{"compound": "the reaction CH3OH* → CH3* + OH* on Ru(0001) precovered with 1.3 hfac per nm²", "system": "1.59 nm² cell, hfac: hexafluoroacetylacetonate", "method": "optB88-vdW//rev-vdW-DF2", "remark": "the same calculation in rev-vdW-DF2 missed its lab check on clean surfaces' barriers; the barrier may be too high, as the path starts above the reactants' lowest state; the clean surface's cell may differ in width", "coverage-induced shift of the transition-state energy from its clean-surface value, both relative to the gas phase [eV]": -0.10}
{"compound": "reaction Rh(acac)(cod)* + O* → Rh(CH3C(O)CHC(CH2)O)(cod)* + OH* on Rh(211) precovered with 7.9 O per nm²", "system": "1.78 nm² cell, acac: acetylacetonate, cod: 1,5-cyclooctadiene", "method": "r2SCAN+rVV10//rev-vdW-DF2", "remark": "the same calculation in rev-vdW-DF2 missed its lab check on clean surfaces' barriers; the barrier may be too high, as the path starts above the reactants' lowest state; the layer rearranges into a higher form than its reference, and a lower one may exist; the clean surface was searched harder than the layer; the slab's lower magnetic state isn't used; it binds differently on the clean surface; the clean surface's cell may differ in width", "coverage-induced shift of the transition-state energy from its clean-surface value, both relative to the gas phase [eV]": 3.56}
{"compound": "reaction Ir(MeCp)(chd)* → Ir(chd)* + (MeCp)* on Ir(111) precovered with 5.6 NH per nm²", "system": "1.61 nm² cell, chd: 1,3-cyclohexadiene", "method": "r2SCAN+rVV10//rev-vdW-DF2", "remark": "the same calculation in rev-vdW-DF2 missed its lab check on clean surfaces' barriers; the layer has a lower arrangement that the search missed; the search may have missed a lower arrangement of the layer; the clean surface's value is doubtful; DFT didn't follow the whole path; it binds differently on the clean surface", "coverage-induced shift of the transition-state energy from its clean-surface value, both relative to the gas phase [eV]": 2.10}
{"compound": "N₂H₄* → 2 NH₂* on (CH₃)₃CN-precovered Mo(321) (3.0 (CH₃)₃CN/nm²)", "system": "1.67 nm² cell", "method": "RPBE//rev-vdW-DF2", "remark": "the layer has a lower arrangement that the search missed; the layer rearranges into a higher form than its reference, and a lower one may exist; the search may have missed a lower arrangement of the layer; the clean surface's cell may differ in width", "coverage-induced shift of the transition-state energy from its clean-surface value, both relative to the gas phase [eV]": 0.92}